Formula; Symmetry; Case; Method; Result
magnesium gallium sulfide; #82; H(i) defect; r2SCAN, against HSE06's band edges; "interstitial hydrogen donor depth E_C − E_D 1.28 eV; acceptor energy level E_A measured from the top of the valence band 2.63 eV; distance of the deepest charge transition level from the closer band edge 1.28 eV"
MgNi6Sb; Fm-3m; interstitial H; DFT (r2SCAN); "binding energy of an extra hydrogen atom to the host lattice 0.40 eV; ΔV_rel(H_i) 1.5 Å³; H-induced change in net cell magnetic moment (one atom added) -1.12 Bohr magnetons"